| formula | space group | system | functional | remark | result |
|---|---|---|---|---|---|
| barium scandium copper selenide BaScCuSe3 | P21/m | - | PET-OMat-S+D3(BJ) (machine-learned potential) | - | formation energy -1.48 eV/atom |
| Na3SbCo2O6 | C2/m | - | HSE06 | - | net magnetic moment μ 0.50 Bohr magnetons per atom |
| BaPdP | P-6m2 | neutral Pd-on-P antisite, 24-atom cell, from the pure elements | HSE06 | doubtful: it includes the strain energy of another functional's geometry | ΔEf 1.33 eV |
| CdAg2SiS2Se2 | C2 | Zn replacing Ag (Zn_Ag), 1 in 8 | MACE-MPA-0 (machine-learned potential) | - | energy of substitution -0.48 eV |
| RbGaSbH | P3m1 | (11-20) surface, 4.4 Å film | r2SCAN | - | E_vac − E_VBM 4.07 eV |
| hafnium titanium aluminum carbide Hf4Ti2Al3C3 | C2/c | N replacing C (N_C) (site 2 of 2), 1 in 6 | r2SCAN+SOC | doubtful: it includes the strain energy of another functional's geometry | energy of substitution -1.76 eV |
| In2BNP2 | P3m1 | neutral O interstitial (O_i), 24-atom cell | LDA | - | electronic density of states near the Fermi level (within about 0.4 eV) 0.098 states/eV per atom |
| Ni6SiS2 | I4mm | - | r2SCAN | - | electronic density of states near the Fermi level (within about 0.4 eV) 0.609 states/eV per atom |
| C14 Laves phase Cr2Ti(10-10) slab | - | 4.2 Å film | LDA | - | work function Φ 3.79 eV |
| intermetallic Mg2RuGa | P63/mmc | - | PET-OMAD-S (machine-learned potential) | - | softest optical mode frequency at q = 0 (negative if unstable) 82.97 cm⁻¹ |
| Zn3SSeTe | Pm | Bi substituting for Te (site 1 of 2), 1 in 4 | r2SCAN | doubtful | energy of substitution 2.10 eV |
| Sn2InAl2PtSr3 | Amm2 | - | LDA | - | calculated Eg 0.00 eV |
| scandium indium selenide Sc3In2Se6 | - | (010) thin film, about 12 Å thick (on the ordered crystal's own axes), with Bi for the outermost In | PBEsol | - | electronic density of states near the Fermi level (within about 0.2 eV) 0.308 states/eV per atom |
| CuSr2O2ClI | I4mm | - | PBEsol | - | softest optical mode frequency at q = 0 (negative if unstable) 64.80 cm⁻¹ |
| intermetallic Mg2RhAu(110) slab | Fm-3m | 4.5 Å film | r2SCAN+SOC | - | work function Φ 3.86 eV |
| intermetallic Mg3RuRh2Sn3(10-10) slab | P-62m | 6.5 Å film | HSE06 | - | work function Φ 4.22 eV |